DFT results

Formula, System, Method, Remark, Reaction energy (to the adsorbed products) [eV], Reaction energy (to the separated products) [eV], Desorption energy of the gaseous product [eV]
"amorphous Si3N4 film surface with NH2 and NH site densities of 4.3 and 4.3 nm⁻², respectively", "reaction C2H2N3* + H* → triazole at a full inhibitor layer of 1,2,4-triazole (bound by triazole + NH2* → C2H2N3* + NH3; 3.4 per nm²), slab cell with a surface area of 1.16 nm²", ωB97M-V//r2SCAN+rVV10, r2SCAN+rVV10 missed its lab check on layers' densities and losses; its edge-sharing tetrahedra may be unusually reactive; one patch of a glass that a learned potential made; the slab has a lower form, 1.73, 3.84, 2.11